We ran r²SCAN on Th3B2C3 (P2/m, no. 10) and found that its magnetization M is 0.00 μB/atom.
When ZnH3CPO4 (R-3, no. 148) is calculated with r²SCAN, the magnetization M is 0.00 μB/atom.
When the Sc-Ta-Ru compound Sc3TaRu3 (R3m, no. 160) is calculated with r²SCAN, the magnetization M is 0.00 μB/atom.
We ran HSE06 on LiCuCO3 (Ibca) and found that its magnetization M is 0.00 μB/atom.
When LuFe6Sn6 (P6/mmm) is calculated with r²SCAN, the magnetization M is 0.00 μB/atom.
When TmGaO3 (thulium gallium oxide) (P63cm, no. 185) is calculated with r²SCAN (remark: 4f moments left out), the magnetization M is 0.00 μB/atom.
We ran r²SCAN on Zr11VO24 (zirconium vanadium oxide) (P1, no. 1) (remark: the magnetic order is undecided) and found that its magnetization M is 0.03 μB/atom.
When YCoAl2 (Cmcm) is calculated with GGA-PBEsol, the magnetization M is 0.00 μB/atom.
When Cu2MnSe4 (copper manganese selenide) (Imma, no. 74) is calculated with r²SCAN, the magnetization M is 0.40 μB/atom.
When olivine-type Ca2SiSe4 is calculated with r2SCAN+rVV10, the magnetization M is 0.00 μB/atom.
We ran r²SCAN on V10Ge3Si3 (Fmm2, no. 42) (remark: the magnetic order is undecided) and found that its magnetization M is 0.00 μB/atom.
When La2ZnO2 (lanthanum zinc oxide) (I4/mmm, no. 139) is calculated with r²SCAN, the magnetization M is 0.00 μB/atom.
We ran r2SCANh on Li2CaSiO4 (I-42m) and found that its magnetization M is 0.00 μB/atom.
We ran HSE06 on Ca3Pb2Ga2SiO12 (I41/acd) and found that its magnetization M is 0.00 μB/atom.
We ran r²SCAN on the Mn-Fe-Co compound MnFeCo6 (P4/mmm, no. 123) and found that its magnetization M is 2.22 μB/atom.
When Y10Ge3Si3 (P-62m, no. 189) is calculated with r²SCAN, the magnetization M is 0.00 μB/atom.
We ran r2SCAN+rVV10 on Cu (Fm-3m) and found that its magnetization M is 0.00 μB/atom.
We ran r2SCAN+rVV10 on CaPtP (calcium platinum phosphide) (P63/mmc, no. 194) and found that its magnetization M is 0.00 μB/atom.
We ran r²SCAN on Na4MgSi2Se6 (C2, no. 5) and found that its magnetization M is 0.00 μB/atom.
We ran r2SCAN+rVV10 on Dy2(CN2)NBr (Cmmm, no. 65) (remark: 4f moments left out) and found that its magnetization M is 0.00 μB/atom.
When Li2SrSnO4 (lithium strontium tin oxide) (I-42m, no. 121) is calculated with r2SCAN+rVV10, the magnetization M is 0.00 μB/atom.
When Ba3CaIr2O9 (barium calcium iridium oxide) (P-3m1, no. 164) is calculated with r²SCAN (remark: the magnetic order is undecided), the magnetization M is 0.27 μB/atom.
When CuIn3Sb2Te2 (P-4m2, no. 115) is calculated with HSEsol, the magnetization M is 0.00 μB/atom.
We ran r2SCANh on DyAgSe2 (I41md) (remark: 4f moments left out) and found that its magnetization M is 0.00 μB/atom.